Computed values

Within PBE, a (111)-oriented surface of AuCu3-type YSn3 in Pm-3m (10.7 Å film) (remark: doubtful: it includes the strain energy of another functional's geometry) is found to have a surface energy of 0.35 J/m2.

The (10-10) surface of wurtzite GaAs in P63mc (6.9 Å film) was studied in PBEsol, where its surface energy equals 0.57 J/m2. In experiments on GaAs (F-43m), the surface energy is 0.76 J/m² ((110) face, fracture surface energy).

Within PET-MAD-S 1.6 (machine-learned potential), a (001)-oriented surface of indium molybdenum oxide (In2MoO6) in P42/mnm (9.6 Å film) is found to have a surface energy of 1.40 J/m2.

Within LDA, a (110)-oriented surface of Ti-Mo compound TiMo in C2/m (9.8 Å film) is found to have a surface energy of 2.76 J/m2.

A (001)-oriented surface of tetragonal scheelite BiVO4 (11.6 Å film) was studied in LDA (remark: doubtful: it includes the strain energy of another functional's geometry), where its surface energy equals 0.58 J/m2.

A (110)-oriented surface of cubic SrF2 in Fm-3m (4.1 Å film) was studied in SevenNet-0 (machine-learned potential), where its surface energy equals 0.52 J/m2. In experiments on SrF2 (fluorite, Fm-3m), the surface energy is 0.42 J/m² (controlled cleavage).

A (110)-oriented surface of LiAsSe2 in C2/m (16.3 Å film) was studied in optB86b-vdW (remark: doubtful: it includes the strain energy of another functional's geometry), where its surface energy equals 0.30 J/m2.

Within PET-MAD-S 1.6 (machine-learned potential), a (010)-oriented surface of thallium bismuth chloride (TlBiCl4) in Cmmm (20.2 Å film) is found to have a surface energy of 0.04 J/m2.

A (001)-oriented surface of palladium selenide (PdSe2) in Pa-3 (6.1 Å film) was studied in PET-MAD-S 1.6 (machine-learned potential), where its surface energy equals 0.23 J/m2.

A (110)-oriented surface of zinc blende ZnTe (13.1 Å film) was studied in r²SCAN, where its surface energy equals 0.32 J/m2. When it is measured, the surface energy is 0.56 J/m² ((110) face, fracture energy, fracture experiments).

Within MACE-MPA-0 (machine-learned potential), the (001) surface of rutile NiF2 in P42/mnm (7.7 Å film) is found to have a surface energy of 1.38 J/m2.

A (100)-oriented surface of cobalt copper germanide (CoCuGe2) in Pmn21 (5.2 Å film) was studied in PBEsol, where its surface energy equals 1.53 J/m2.